Simulation summary

Negative charge carriers (e⁻) in LaAgPb (space group P6$_{3}$mc, no. 186) was studied in r2SCAN+SOC (remark: The undoped crystal's own electrons and holes change the coefficient by 10 μV/K or more up to 10²¹ per cm³ at 300 K, up to 10²¹ at 600 K and up to 10²¹ at 900 K, and the second set's often at heavier doping and lower temperature too. Those values hang on the overlap, and on giving electrons and holes the same relaxation time. r2SCAN can close a real gap), where its maximum S²σ/τ at room temperature equals 8.0 ×10¹⁰ W/(m K² s), its maximum S²σ/τ at 600 K equals 23 ×10¹⁰ W/(m K² s) and its maximum S²σ/τ at 900 K equals 31 ×10¹⁰ W/(m K² s).
GdCu$_{2}$O$_{4}$ (space group C2/c, no. 15) (at a temperature of 300 K) was studied in DFT (r2SCAN), where its cutoff frequency for 50% of the phonon heat transport in 100 nm grains equals 80 cm-1 and its cutoff frequency for 90% of the phonon heat transport in 100 nm grains equals 234 cm-1.